Computed values

* isolated slab with 2 metal-atom layers built from bulk ferroelectric Pca21 Hf$_{0.5}$Zr$_{0.5}$O$_2$ in the (010) orientation, polar axis c, Hf and Zr in alternate planes, bare: r2SCAN+rVV10 (remark: not checked against measurements; it may have no barrier to the lower form; only metastable) surface stress along the 5.06 Å cell edge (tensile positive) -3.79 N/m, in-plane surface stress normal to the 5.06 Å lattice vector (positive = tensile) -0.11 N/m, magnitude of the surface stress f$_{xy}$ (x along the 5.06 Å cell edge) 0.09 N/m